First-principles data

[r2SCAN meta-GGA] TaMo7 (C2/m): mean atomic volume = 16 Å³/atom